Simulation summary

PBEsol gives Nb2Ru3Mo4 (P-3m1) a formation energy of 0.09 eV/atom.
HSE06 gives BaSiBi2 (Cmcm) (remark: doubtful: it includes the strain energy of another functional's geometry) a formation energy of -0.21 eV/atom.
PBEsol gives FeCo₃Ni₃ (R3m) a formation energy of 0.02 eV/atom.
r2SCAN gives Ta₄CoP (P4/mcc) a density of states within about 0.4 eV of the Fermi energy of 0.645 states/eV per atom.
PBEsol predicts that VReFe₄ (F4̄3m) (+2% isotropic strain within the (001) plane) has a mean atomic volume of 11.5 Å³/atom.
HSE06+D3(BJ) gives TiW3S4Se4 (P3m1) a formation energy of -0.92 eV/atom.
B1WC gives SiGe₃N₄O₂ (P1) (under biaxial strain of +4.5% in the (001) plane, other dimensions fixed) a theoretical minimum direct band gap of 3.910 eV.
LDA predicts that TiPdPb (F4̄3m) has a bulk elastic modulus of 133 GPa.
PBEsol predicts that Ag₂HgGeS₄ (I4̄2m) (remark: doubtful: the gap is so narrow that the bands may be crossed or inverted) has a theoretical minimum direct band gap of 0.093 eV.
HSE06 predicts that SrMgSi (Pnma) has a maximum distance from Mg to its first-shell neighbors of 2.970 Å.
MS-PBEl gives La₆Bi₃PTe₂ (C2/m) (remark: doubtful: it includes the strain energy of another functional's geometry) a formation energy of -1.40 eV/atom.
PBEsol gives Sr₂ScNbO₆ (I4/m) a mean atomic volume of 12.9 Å³/atom.